r2SCAN gives WBeN₂ (space group P6₃mc, No. 186) a modulus of rigidity (G) of 195 GPa and an E of 483 GPa.
r²SCAN+U gives CoMg₂O₄ (space group Fd3̄m, No. 227) a bulk modulus of 164 GPa.
r2SCAN gives Ca₃Sb (space group C2/m, No. 12) (remark: the magnetic order is undecided) a highest magnetic moment on any atom of 0.08 Bohr magnetons, a magnetisation μ0M of 0.01 T and an absolute spin polarisation at the Fermi level of 9 %.
rev-vdW-DF2 gives PtSbS (space group P213) a total magnetic moment per atom of 0.00 μ_B/atom.
r²SCAN+rVV10 gives WSb2F (space group Pmmn) a crystallographic density Dx of 8.39 g cm⁻³, a formation energy with respect to competing phases of 311 meV per atom, a crystal binding energy relative to isolated atoms of 4.26 eV atom⁻¹ and a N(EF) of 0.48 per eV per atom.
r²SCAN+DMFT at 600 K with a fixed double counting gives Ni₃FeSi₂ (space group Pmc2₁, No. 26) (double counting: fixed, bands: r2scan, kelvin: 600) a magnetic-ion share of the DMFT DOS at the gap edge where that share is smaller (0 if gapless or if a wide band sets the gap) of 0.00 %.
r2SCAN gives the (110) surface of LuCo3Cr4O12 (space group Im-3) (remark: may be polar) a surface energy of 1.62 J/m².
r²SCAN+rVV10 predicts that TaSnGaO₆ (space group P6₃22, No. 182) has a total magnetic moment per atom of 0.00 μ_B/atom.
r²SCAN+rVV10 predicts that MoTaRhO₇ (space group P1̄, No. 2) has an atomic volume of 11.3 A^3/atom.
r2SCAN gives Sn₆Rh₂Ge (space group P3̄m1, No. 164) a ΔEf of -0.21 eV atom⁻¹.
HSE06 predicts that CsO₄Cl (space group I4/mmm, No. 139) has a computed min. direct gap of 2.97 eV and a computed band gap including spin-orbit coupling of 2.92 eV.
r²SCAN+rVV10 gives ZrSc₂Y₂P₃ (space group I4̄m2, No. 119) a total magnetic moment per atom of 0.00 μ_B/atom.